formula, system, method, remark, result
formation of SiH(OH)(SiH3)2 and H2 from H2O and SiH2(SiH3)2 in aqueous solution, "non-ionized species at 1 mol·L⁻¹ in pure water, solvent not modeled explicitly", r²SCAN-D4/SMD//B3LYP-D4, checked against only a few measurements, Gibbs free energy of reaction at 25 °C -45.9 kJ mol⁻¹
formation of H2O and Si(OH)2(SiH3)(OSiH3) from H2O2 and SiH(OH)(SiH3)(OSiH3) in aqueous solution, "non-ionized species at 1 mol·L⁻¹ in pure water, solvent not modeled explicitly", ωB97M-V/SMD//B3LYP-D4, checked against only a few measurements, Gibbs free energy of reaction at 25 °C -449.7 kJ mol⁻¹; change in electronic energy on reaction -465.9 kJ mol⁻¹